Compound & Space group & System & Theory & Remark & Surface energy [J/m2] \\
\hline
KTiO2(OH)·H2O & P1, #1 & (100)-oriented surface & r²SCAN & - & 0.3 \\
Sr3IrO6 & P21/c & (101) surface & r²SCAN & perhaps lowered by a distortion & 1.1 \\
Ag1 Ba3 O6 Sb1 & R-3c, #167 & (12-32)-oriented surface & r²SCAN & - & 0.9 \\
tetragonal magnesium orthotitanate & - & (001)-oriented surface & GGA-PBEsol & may be polar & 1.8 \\
Al1 Au1 Li2 & F-43m, #216 & (111)-oriented surface & r²SCAN & - & 0.8 \\
Be3 O12 Si3 Zn4 & P-43n, #218 & (111)-oriented surface & r²SCAN & may be polar & 1.1 \\
rock-salt ThC & Fm-3m & (100) surface & r²SCAN & - & 0.9 \\
Al3 N4 Nb1 & P63/mmc, #194 & (10-11)-oriented surface & r²SCAN & may be polar & 2.5 \\
Cu2BeSnTe4 & I-4 & (110) surface & r2SCAN+rVV10 & may be polar & 0.6 \\
B8 Ba23 Hg1 O24 Sb8 & P3m1, #156 & (10-13)-oriented surface & r²SCAN & may be polar & 0.6 \\
Al4 Be2 Ga2 O11 & C2/c, #15 & (11-1)-oriented surface & GGA-PBEsol & - & 1.5 \\
As2 Os2 Se1 Te1 & P21, #4 & (100)-oriented surface & r2SCAN+rVV10 & - & 0.7 \\
Nb15VMn15Be & R3m & (21-31) surface, no spin & r²SCAN & - & 3.1 \\
lutetium tritelluride & P21/m, #11 & (001)-oriented surface & r2SCAN+D4 & - & 0.1 \\
C1 I2 Sc2 & P-3m1, #164 & (01-11)-oriented surface & r2SCAN+rVV10 & - & 0.3 \\
In2 Pt3 & P63/mmc, #194 & (0001)-oriented surface & r²SCAN & - & 1.1 \\
Al3 Co1 O6 & R3, #146 & (11-20)-oriented surface, treated as non-magnetic & r2SCAN+U & - & 2.4 \\
ScW3N6 & P63/mcm & (0001) surface & r²SCAN & - & 1.3 \\
Na3Ge3TaSi2O14 & P1 & (001) surface, another cut & r²SCAN & may be polar & 1.0 \\
PbCdI4 & Pnma & (100) surface & r2SCAN+rVV10 & - & 0.1 \\
Li3Ag9Te2 & P21/m & (102) surface & r²SCAN & - & 0.6 \\
Li1 Ni5 Sn3 & P3m1, #156 & (0001)-oriented surface, treated as non-magnetic & r²SCAN & - & 0.3 \\
Ga16 Sb1 Y7 & Amm2, #38 & (100)-oriented surface & r²SCAN & - & 1.1 \\
C3 Ta2 V1 & P-3m1, #164 & (10-12)-oriented surface & r²SCAN & - & 1.5 \\